Computed values

PBEsol+SOC predicts that Sr2VWO6 (Fm-3m, #225) (remark: not the ground state) has a near-Fermi-level density of states (DOS, window half-width ≈ 0.2 eV) of 0.384 states/eV per atom, a maximum atom-resolved spin moment of 0.756 Bohr magnetons and a magnitude of the largest atomic orbital magnetic moment of 0.017 Bohr magnetons.